Calculated properties

## InCdTiCl₆(11-20) surface in P312, 9.9 Å slab
r2SCAN meta-GGA results
ionization energy: 5.39 eV

## α-sodium metavanadate(001) surface in C2/c, 11.1 Å slab
r2SCAN+D3(BJ) results
ionization energy: 7.10 eV

## Mg2SeTe in P4/mmm, (110) surface, 14.3 Å film
r2SCAN meta-GGA results
ionization energy: 5.38 eV

## Li₄SrBi₂(11-20) surface in R-3m, 7.2 Å slab
DFT (PBEsol) results
ionization energy: 4.00 eV

## HgZnSSe(110) surface in P222₁, 4.1 Å slab
HLE17 results
ionization energy: 7.26 eV

## Mg₂Cd₃S₂Se₃(010) surface in Cm, 6.3 Å slab
HISS results
ionization energy: 6.81 eV

## Ga2PAs, (010) film, about 14 Å thick ({11-20} on the underlying hexagonal axes), with Sb for the outermost As
HSE06 hybrid DFT results
ionization energy: 5.16 eV

## Hg₂As₃Br(110) surface in C2/c, 12.1 Å slab
r2SCAN meta-GGA results
ionization energy: 5.76 eV

## Cs2SnCl6 in P-3m1, (10-10) surface, 6.2 Å film
HSE06 hybrid DFT results
ionization energy: 7.16 eV

## PtS₂Cl₂ in C2/m, two-dimensional crystal, 3L
vdW-DF2 results
ionization energy: 7.03 eV

## Cs₂MgSnTe₄(100) surface in I-42m, 9.0 Å slab
r2SCAN meta-GGA results
ionization energy: 5.58 eV

## MoSSe in R3m, sheet, 2 layers
r2SCAN+D3(BJ)+SOC results
remark: doubtful
ionization energy: 4.75 eV

## Cu₂AlBS₄(100) surface in I-4, 5.1 Å slab
DFT-LDA results
remark: doubtful: the cells may differ in a second way, such as a distortion that only some of them made, so their differences needn't come from the stated change
ionization energy: 5.55 eV

## Ga2Te5 in C2/m, sheet, 1 layer
DFT-LDA results
ionization energy: 5.14 eV

## PbCd₂STe₂(11-20) surface in P3m1, 11.7 Å slab
sX-LDA results
ionization energy: 5.44 eV

## Ge5Si in P21, (001) surface, 11.8 Å film, hydrogen-capped
DFT (PBEsol) results
ionization energy: 4.83 eV